According to r2SCAN meta-GGA, a Ga atom (bonded to 4 O at 1.80 to 1.86 Å) in a-InGaZnO4 obtained at a quenching rate of 270 K ps⁻¹ (melt-quench model no. 3, without defects) (remark: such values missed their lab check; a learned potential made the glass) has a nuclear quadrupole coupling constant C_Q of ⁷¹Ga of 12.0 MHz and a η (EFG) of 0.60.